Calculated properties

Crystal  Symmetry  Theory  Remark  Result
SrZnGa4  P6/mmm  PET-OMAD-S (machine-learned potential)  without LO-TO splitting  highest zone-center phonon 176 cm-1
KNaCu2Se2  P-3m1  r2SCAN meta-GGA  -  electron effective mass 0.11 m_e